Simulation summary

compound, space group, theory, result
Ni₂CrTi₃(PO₄)₆, R3, r2SCAN+U, Cr local moment -2.40 μ_B
ScRh₃Al₂, P3̄m1, r²SCAN, reflectance dip wavelength 460 nm; reflectance at the local minimum of the reflection spectrum 36 %